Simulation summary

* HfScNi₄Si₄ (space group Cmmm): PET-OMAD-S (machine-learned potential) isotropic aggregate V_S 3.004 km s⁻¹, Debye temperature from elastic constants 422.1 K
* Zn₂SnSiAs₂P₂ (space group P1): MACE-MPA-0 (machine-learned potential) isotropic aggregate V_S 2.679 km s⁻¹, Debye temperature from elastic constants 314.6 K
* InAl2As2Sb (space group P3m1): PBEsol+D3 isotropic aggregate V_S 2.587 km s⁻¹, Debye temperature from elastic constants 288.2 K
* Hf₂SnPbO₈ (space group C2): DFT-PBEsol isotropic aggregate V_S 1.986 km s⁻¹, Debye temperature from elastic constants 295.9 K
* NiPt₃Al₈ (space group Pm3̄m): SevenNet-0 (machine-learned potential) isotropic aggregate V_S 1.750 km s⁻¹, Debye temperature from elastic constants 229.6 K
* Sr2BiInS5 (space group Cmc21): DFT-PBEsol isotropic aggregate V_S 2.229 km s⁻¹, Debye temperature from elastic constants 255.0 K
* Y₄PbGe₇ (space group Cm): MACE-MPA-0 (machine-learned potential) isotropic aggregate V_S 2.147 km s⁻¹, Debye temperature from elastic constants 250.9 K
* Al₆BP₇ (space group R3m): DFT-PBEsol isotropic aggregate V_S 4.431 km s⁻¹, Debye temperature from elastic constants 548.7 K
* Sc₄Se₃STe₂ (space group C2): DFT-PBEsol isotropic aggregate V_S 2.572 km s⁻¹, Debye temperature from elastic constants 288.8 K
* Cs₂Ag₂Cd₂Te₃Se (space group C2): DFT-PBEsol isotropic aggregate V_S 1.274 km s⁻¹, Debye temperature from elastic constants 134.9 K
* Fe₆ZnSi (space group P4/mmm): DFT-r2SCAN (remark: doubtful: it relaxed to a cell whose proportions differ from the given one's by over 8%) isotropic aggregate V_S 2.834 km s⁻¹, Debye temperature from elastic constants 417.3 K
* Cd₃Hg₃Se₂TeS₃ (space group Cm): PET-OMAD-S (machine-learned potential) isotropic aggregate V_S 1.457 km s⁻¹, Debye temperature from elastic constants 161.9 K
* Ag2CdSiS3Se (space group Cm): DFT-PBEsol isotropic aggregate V_S 1.881 km s⁻¹, Debye temperature from elastic constants 224.4 K
* Na₂PbGeTe₃Se (space group Cm): PET-MAD-S 1.6 (machine-learned potential) isotropic aggregate V_S 0.982 km s⁻¹, Debye temperature from elastic constants 106.1 K
* MgTi₅Al₂ (space group Cmmm): MACE-MPA-0 (machine-learned potential) isotropic aggregate V_S 3.377 km s⁻¹, Debye temperature from elastic constants 436.3 K
* Ag₃NbSe₂Te₂ (space group Cmm2): DFT-PBEsol isotropic aggregate V_S 1.468 km s⁻¹, Debye temperature from elastic constants 157.7 K
* Be₂ZnSSe₂ (space group Cmc2₁): DFT-PBEsol isotropic aggregate V_S 3.270 km s⁻¹, Debye temperature from elastic constants 416.3 K
* K2Ca2I5Br (space group Amm2): PET-OMat-S+D3(BJ) (machine-learned potential) isotropic aggregate V_S 1.487 km s⁻¹, Debye temperature from elastic constants 147.4 K
* NbCuNi₆ (space group Cmmm): SevenNet-l3i5 (machine-learned potential) isotropic aggregate V_S 2.662 km s⁻¹, Debye temperature from elastic constants 393.0 K
* Li₄GaBr₅ (space group I4/m): DFT-PBEsol isotropic aggregate V_S 1.957 km s⁻¹, Debye temperature from elastic constants 231.3 K
* Sc₂AsN (space group P4/mmm): DFT-PBEsol isotropic aggregate V_S 4.284 km s⁻¹, Debye temperature from elastic constants 562.3 K
* CsNaIn₂Br₄ (space group P2/m): DFT-PBEsol isotropic aggregate V_S 1.237 km s⁻¹, Debye temperature from elastic constants 125.3 K
* LaYRu2Ge2Si4 (space group Amm2): PET-OMat-S (machine-learned potential) isotropic aggregate V_S 2.737 km s⁻¹, Debye temperature from elastic constants 345.1 K
* Zn₂CdHg₃O₆ (space group P1): MACE-MPA-0+D3(BJ) (machine-learned potential) isotropic aggregate V_S 1.333 km s⁻¹, Debye temperature from elastic constants 180.4 K
* RaMg2SeS2 (space group Immm): DFT-PBEsol isotropic aggregate V_S 2.477 km s⁻¹, Debye temperature from elastic constants 283.2 K
* Ta₃NbAs₄ (space group C2): PET-OMAD-S (machine-learned potential) isotropic aggregate V_S 2.766 km s⁻¹, Debye temperature from elastic constants 356.3 K
* ZrCuGaAl (space group Pmmm): DFT-r2SCAN isotropic aggregate V_S 3.425 km s⁻¹, Debye temperature from elastic constants 448.1 K
* Ta3GeAs5 (space group C2): PET-OMat-S (machine-learned potential) isotropic aggregate V_S 2.313 km s⁻¹, Debye temperature from elastic constants 300.4 K
* Ru3RhAu4 (space group C222): PET-OMat-S (machine-learned potential) isotropic aggregate V_S 1.997 km s⁻¹, Debye temperature from elastic constants 267.2 K
* Mn₂Hg₂SeTe₃ (space group P3m1): DFT-PBEsol (remark: not the ground state) isotropic aggregate V_S 1.317 km s⁻¹, Debye temperature from elastic constants 141.0 K
* TaNb₃As₂P₂ (space group Cm): DFT-PBEsol isotropic aggregate V_S 3.509 km s⁻¹, Debye temperature from elastic constants 458.4 K
* TiVTa₂O₈ (space group Imm2): MACE-MPA-0 (machine-learned potential) isotropic aggregate V_S 3.262 km s⁻¹, Debye temperature from elastic constants 479.5 K